DFT results

r²SCAN gives B substitution for Si at the Σ11 (113)[1-10] symmetric tilt GB in fluorite CoSi2 (substitutional at the most compressed Si site, one solute per 0.94 nm²) (remark: not checked against measurements) a solute segregation energy, referenced to a substitutional site in bulk CoSi2 (negative values favour segregation) of -1.25 eV.